First-principles data

Calculations on NaLi11P4 [P3m1] with r²SCAN+rVV10 yield a density of 1.52 g/cm³, an energy above competing phases of 13 meV/atom and a cohesive energy of 2.82 eV/atom.